Within HSE06 + SOC, hole-type charge carriers in Zn₂Ba₂Sb₂O (P6₃/mmc) is found to have a Seebeck coefficient at 600 K (doping 1e+18 per cm³) of 416 μV/K, a Seebeck coefficient at 600 K (doping 1e+19 per cm³) of 233 μV/K and a Seebeck coefficient at 600 K (doping 1e+20 per cm³) of 110 μV/K.
Within r2SCAN + SOC, hole-type charge carriers in Be₂BO₃F (R3̄c) is found to have a Seebeck coefficient at 600 K (doping 1e+18 per cm³) of 766 μV/K, a Seebeck coefficient at 600 K (doping 1e+19 per cm³) of 568 μV/K, a Seebeck coefficient at 600 K (doping 1e+20 per cm³) of 371 μV/K and a Seebeck coefficient at 600 K (doping 1e+21 per cm³) of 190 μV/K.
Within r2SCAN + SOC, hole-type charge carriers in intermetallic BaCaPb (Pnma) (remark: The undoped crystal's own electrons and holes change the coefficient by 10 μV/K or more up to 10¹⁹ per cm³ at 600 K and up to 10²⁰ at 900 K, and the second set's often at heavier doping and lower temperature too. Those values, of which some even have their sign reversed, hang on the gap, and on giving electrons and holes the same relaxation time. r2SCAN usually makes a gap too narrow. HSE06 gives these bands a gap of 0.38 eV) is found to have a Seebeck coefficient at 600 K (doping 1e+18 per cm³) of -82 μV/K, a Seebeck coefficient at 600 K (doping 1e+19 per cm³) of 257 μV/K, a Seebeck coefficient at 600 K (doping 1e+20 per cm³) of 231 μV/K and a Seebeck coefficient at 600 K (doping 1e+21 per cm³) of 67 μV/K.
Electrons in the conduction band of CuBa₂O₂Br (R3̄m) was studied in r2SCAN + SOC, where its Seebeck coefficient at 600 K (doping 1e+18 per cm³) equals -696 μV/K, its Seebeck coefficient at 600 K (doping 1e+19 per cm³) equals -497 μV/K, its Seebeck coefficient at 600 K (doping 1e+20 per cm³) equals -302 μV/K and its Seebeck coefficient at 600 K (doping 1e+21 per cm³) equals -122 μV/K.
Hole-type charge carriers in Sr₂CaSnSe₄ (strontium calcium tin selenide) (P2/m) was studied in HSE06 + SOC, where its Seebeck coefficient at 600 K (doping 1e+18 per cm³) equals 618 μV/K, its Seebeck coefficient at 600 K (doping 1e+19 per cm³) equals 421 μV/K, its Seebeck coefficient at 600 K (doping 1e+20 per cm³) equals 242 μV/K and its Seebeck coefficient at 600 K (doping 1e+21 per cm³) equals 113 μV/K.
Within r2SCAN + SOC, electrons in Ba3MgPtO6 (R-3c) (remark: The electrons are so heavy that they may hop rather than move in bands, which the calculation assumes) is found to have a Seebeck coefficient at 600 K (doping 1e+18 per cm³) of -841 μV/K, a Seebeck coefficient at 600 K (doping 1e+19 per cm³) of -642 μV/K, a Seebeck coefficient at 600 K (doping 1e+20 per cm³) of -444 μV/K and a Seebeck coefficient at 600 K (doping 1e+21 per cm³) of -246 μV/K.
Within r2SCAN + SOC, hole-type charge carriers in Al₂CaGe₂O₈ (P3̄) (remark: The holes are so heavy that they may hop rather than move in bands, which the calculation assumes) is found to have a Seebeck coefficient at 600 K (doping 1e+18 per cm³) of 822 μV/K, a Seebeck coefficient at 600 K (doping 1e+19 per cm³) of 624 μV/K, a Seebeck coefficient at 600 K (doping 1e+20 per cm³) of 426 μV/K and a Seebeck coefficient at 600 K (doping 1e+21 per cm³) of 226 μV/K.
Electrons in the conduction band of magnesium hafnate (R3̄) was studied in HSE06 + SOC, where its Seebeck coefficient at 600 K (doping 1e+18 per cm³) equals -820 μV/K, its Seebeck coefficient at 600 K (doping 1e+19 per cm³) equals -622 μV/K, its Seebeck coefficient at 600 K (doping 1e+20 per cm³) equals -423 μV/K and its Seebeck coefficient at 600 K (doping 1e+21 per cm³) equals -223 μV/K.